Calculated properties

GGA-PBEsol run on ordered Ga0.5Al0.5N [R3m], -0.5% uniaxial strain along [1-100] finished: average Poisson strain = 0.126 %